BiAs$_7$Se$_{12}$ (Pm); r²SCANh; calculated band gap: 1.18 eV
Rh$_6$HfSiP$_3$ (P$\bar{6}$); DFT-PBEsol; formation energy: -0.93 eV per atom
IrMnMoSi(110) surface (F$\bar{4}$3m), t$_{film}$ = 4.2 Å; DFT-r2SCAN (remark: doubtful); magnetic moment: 0.55 μB per atom
K2TiF5 (Immm); DFT-PBEsol; calculated band gap: 0.00 eV
Sn$_2$V$_2$S$_3$Se$_5$ (Cm), two-dimensional (2D) nanosheet, layer number N = 1; HSE12s; calculated band gap: 0.00 eV
ordered ZnS$_{0.125}$Te$_{0.875}$ (R3m), neutral V$_{\mathrm{Zn}}$ (site 5 of 8), 48-atom simulation cell; DFT-HSE06 (remark: doubtful: the run may have ended in a false, metastable or unconverged electronic or spin state); calculated widest gap near the Fermi level: 0.800 eV; calculated gap between filled and empty levels: 0.000 eV
CaNb2O6 (C2/m), neutral Ca vacancy, 36-atom cell, from the pure elements; DFT-r2SCAN; formation energy: 11.78 eV
Cd4STe3 (Pmm2), Cl substituting for S, 1 in 4; PET-OMAD-S (machine-learned potential); substitution energy: -0.04 eV
Ca3RhIn3Ge2 (P-62m); MACE-MPA-0 (machine-learned potential); lowest optical phonon at the zone centre (negative if imaginary): 82.37 cm⁻¹
hexagonal Na$_3$P(10$\bar{1}$0) surface, t$_{film}$ = 8.5 Å; PET-OMat-S (machine-learned potential); surface energy: 0.65 J/m²
NiIr$_3$(110) surface (Pmmm), t$_{film}$ = 6.5 Å; DFT-HSE06 (remark: doubtful: it includes the strain energy of another functional's geometry); surface energy: 2.53 J/m²
GaZn$_2$Ru$_4$Ge (P4/mmm), neutral Ge$_{\mathrm{Ru}}$, relative to the pure elements, supercell of 32 atoms; DFT-PBEsol; formation energy: 0.54 eV